Calculated properties

compound & system & method & remark & zirconium 3d5/2 ionisation energy referred to the adsorbate-free surface's vacuum level after calibration against a single measured line [eV] \\
\hline
ZrO₂(1̄11) (monoclinic, clean surface) & surface Zr atom (bonded to 6 O, and to N of the adsorbate; 0.8 Å below the adsorbate-free surface's top heavy atom) beside intact adsorbed SiMe3(NHSiMe3), surface coverage 0.75 nm⁻² & r2SCAN ΔSCF on r2SCAN+rVV10 geometries & its lab check passed, but had no case like this; its calibration, in a metal, may not carry over; at best metastable, as a reacted form is lower; less sure for a transition metal in a compound & 186.65 \\